Within DFT-LDA, Ga2S2Se [R-3m] (on the lattice of Sc2S2Se) is found to have a density of states within about 0.2 eV of the Fermi level of 0.222 states/eV per atom.

Within MGGAC, Ga3AlN3Sb [Pm] is found to have a density of states within about 0.2 eV of the Fermi level of 0.155 states/eV per atom.

Within GGA-PBEsol, an ultrathin sheet of niobium disulfide (NbS2) (+2% uniaxial strain in its plane, at right angles to a shortest lattice vector) is found to have a density of states within about 0.2 eV of the Fermi level of 0.609 states/eV per atom, an energy relative to the unstrained cell of 2.849 meV/atom and a uniaxial stress, positive in tension of 1.651 N/m.

Within GGA-PBEsol, AuCuAs2O2Se2 [P-4m2] is found to have a density of states within about 0.2 eV of the Fermi level of 0.126 states/eV per atom.

Within DFT-LDA, BaVNiP2 [I-4m2] (+2% biaxial strain in the (001) plane) is found to have a density of states within about 0.2 eV of the Fermi level of 0.518 states/eV per atom, a spin polarisation near the Fermi level of 29.31 %, a largest spin moment on one atom of 0.737 μB, a magnetocrystalline anisotropy (positive for an easy axis) of 0.009 meV/atom, a magnetocrystalline anisotropy per volume (positive for an easy axis) of 0.077 MJ/m³ and an orbital moment of the most magnetic element of -0.009 μB.

Within HSEsol, MgSc2Ni [P4/mmm] is found to have a density of states within about 0.2 eV of the Fermi level of 0.499 states/eV per atom and a mean Fermi velocity of 6.574 10⁵ m/s.

Within vdW-DF-cx, La2Pd3CuIn4 [P-4m2] (on the lattice of La2Pd3CuAl4) (remark: doubtful) is found to have a density of states within about 0.2 eV of the Fermi level of 0.590 states/eV per atom.

Ti4CrC2N3 [R3m] was studied in r²SCAN, where its density of states within about 0.2 eV of the Fermi level equals 0.222 states/eV per atom, its spin polarisation near the Fermi level equals -26.92 % and its largest spin moment on one atom equals 2.522 μB.

Within HSE, YLuFe2In4 [Amm2] is found to have a density of states within about 0.2 eV of the Fermi level of 0.406 states/eV per atom, a spin polarisation near the Fermi level of -16.00 % and a largest spin moment on one atom of 3.008 μB.

CaMgIn2Al [I-4m2] was studied in r²SCAN, where its density of states within about 0.2 eV of the Fermi level equals 0.215 states/eV per atom.

Within r²SCAN, RhSn [C2/m] is found to have a density of states within about 0.2 eV of the Fermi level of 0.243 states/eV per atom, a mean Fermi velocity of 4.852 10⁵ m/s and an energy relative to the P213 structure of 55.50 meV/atom.

Mn2Fe5Pd [P4mm] was studied in rev-vdW-DF2, where its density of states within about 0.2 eV of the Fermi level equals 1.157 states/eV per atom, its spin polarisation near the Fermi level equals 18.56 % and its largest spin moment on one atom equals 2.785 μB.

Within LAK, Ca3Cd2AsP3 [Cm] is found to have a density of states within about 0.2 eV of the Fermi level of 0.040 states/eV per atom.

Ru2NiCu5 [C2/m] (at 20 GPa) was studied in v2-sregTM, where its density of states within about 0.2 eV of the Fermi level equals 0.757 states/eV per atom.

barium ruthenate (BaRuO3) [P63mc] (-3% biaxial strain in the (10-10) plane) was studied in r²SCAN, where its density of states within about 0.2 eV of the Fermi level equals 0.730 states/eV per atom, its energy relative to the unstrained cell equals 17.07 meV/atom and its mean in-plane stress, positive in tension equals -6.436 GPa.

Co3Pd2Fe3 [P3m1] (on the lattice of Co3Pd2Ge3) was studied in r²SCAN+rVV10, where its density of states within about 0.2 eV of the Fermi level equals 0.688 states/eV per atom, its spin polarisation near the Fermi level equals -60.03 %, its largest spin moment on one atom equals 3.196 μB and its orbital moment of the most magnetic element equals 0.051 μB.

Li4Zn3 [P6/mmm] was studied in WC, where its density of states within about 0.2 eV of the Fermi level equals 0.317 states/eV per atom, its shear modulus (Hill average) equals 22.29 GPa, its Young's modulus (Hill average) equals 57.52 GPa, its energy relative to the I4/mmm structure equals -53.57 meV/atom and its Poisson's ratio (Hill average) equals 0.290.

Sr2FeCuP2 [P-6m2] was studied in r²SCAN (remark: not the ground state), where its density of states within about 0.2 eV of the Fermi level equals 0.567 states/eV per atom, its spin polarisation near the Fermi level equals -60.76 %, its shear modulus (Hill average) equals 42.88 GPa, its Young's modulus (Hill average) equals 105.9 GPa, its elastic constant C11 equals 145.6 GPa and its elastic constant C12 equals 44.35 GPa.

MnSn2 [I4/mmm] was studied in MS-B86bl (remark: not the ground state), where its density of states within about 0.2 eV of the Fermi level equals 0.619 states/eV per atom, its mean Fermi velocity equals 6.571 10⁵ m/s, its spin polarisation near the Fermi level equals -33.56 % and its largest spin moment on one atom equals 3.840 μB. As measured, MnSn2 (tetragonal, I4/mcm) has an ordered moment of 2.3 μB (for Mn, neutron diffraction).

Hf2TaW6 [C2/m] (on the lattice of Ti2TaW6) was studied in r²SCAN, where its density of states within about 0.2 eV of the Fermi level equals 0.677 states/eV per atom.

Within r²SCAN, Ni2Pd2Cu [Cmcm] is found to have a density of states within about 0.2 eV of the Fermi level of 1.006 states/eV per atom, a spin polarisation near the Fermi level of -72.74 % and a largest spin moment on one atom of 0.957 μB.

Within r²SCAN, BaSr2Ca3 [P4/mmm] (-1% biaxial strain in the (100) plane) is found to have a density of states within about 0.2 eV of the Fermi level of 1.392 states/eV per atom, an energy relative to the unstrained cell of -0.233 meV/atom and a mean in-plane stress, positive in tension of -0.002 GPa.

VSnS2Se2 [Pm] (+1.5% biaxial strain in the (100) plane) was studied in r²SCAN+rVV10, where its density of states within about 0.2 eV of the Fermi level equals 0.431 states/eV per atom, its spin polarisation near the Fermi level equals 59.92 % and its largest spin moment on one atom equals 1.212 μB.

Rh6PtCu [C2/m] (on the lattice of Rh6NiCu) was studied in r²SCAN+rVV10, where its density of states within about 0.2 eV of the Fermi level equals 1.122 states/eV per atom.